First-principles data

Within r2SCAN meta-GGA, the C11b NbSi2(102) surface is found to have a surface energy σ of 1.94 J/m^2.
the Mn2Ga3(103) surface in P4/mmm was studied in r2SCAN meta-GGA, where its surface energy σ equals 1.17 J/m^2.
The (100) surface of Rb6As2TeSe3S4 in Cm was studied in r2SCAN meta-GGA, where its surface energy σ equals 0.18 J/m^2.
the KCuTe(11-24) surface in P63/mmc was studied in r2SCAN+rVV10, where its surface energy σ equals 0.45 J/m^2.
The (001) surface of tetragonal WSi2 in I4/mmm was studied in r2SCAN meta-GGA, where its surface energy σ equals 2.68 J/m^2.
The (103) surface of Cd3Cr8GeS16 in P-4m2 was studied in r2SCAN meta-GGA (remark: may be polar), where its surface energy σ equals 0.78 J/m^2.
the Mn3FeB2(011) surface in Fmm2 was studied in r2SCAN meta-GGA, where its surface energy σ equals 2.36 J/m^2.
Within r2SCAN meta-GGA, the BaIn2Ge6As2(10-11) surface in P-3m1 is found to have a surface energy σ of 0.65 J/m^2.
Within r2SCAN meta-GGA, the BeV2O6(10-10) surface in P3212 (remark: may be polar) is found to have a surface energy σ of 1.14 J/m^2.
the cubic FeV2O4(101) surface was studied in r2SCAN+rVV10 (remark: may be polar), where its surface energy σ equals 1.74 J/m^2.
Within r2SCAN meta-GGA, the Rb3AgO(11-20) surface in P63/mmc is found to have a surface energy σ of 0.14 J/m^2.
Within r2SCAN meta-GGA, the BaClF5(001) surface in P21/m is found to have a surface energy σ of 0.10 J/m^2.
The (011) surface of FeCoB in Fmmm was studied in DFT (PBEsol), where its surface energy σ equals 3.14 J/m^2.
Within r2SCAN meta-GGA, the Mo2TcB2(201) surface in P4/mbm is found to have a surface energy σ of 2.78 J/m^2.
Within r2SCAN meta-GGA, the fluorite-type NiSi2(311) surface (nonmagnetic calculation) is found to have a surface energy σ of 1.39 J/m^2.
The (001) surface of Y2Rh3AuZn2 in P4/mmm was studied in r2SCAN+rVV10, where its surface energy σ equals 1.53 J/m^2.